Computed values

compound  case  functional  remark  out-of-plane strain ε_33 at the film's midplane (reference: bulk at the same in-plane lattice) [%]
wurtzite-phase GaN (0001) layer between two grounded Mo-terminated MoN (0001) contacts  8 cation planes thick, NiAs-type MoN strained to fit the film, single domain  r2SCAN+rVV10  not checked against measurements; an interface reacted  0.1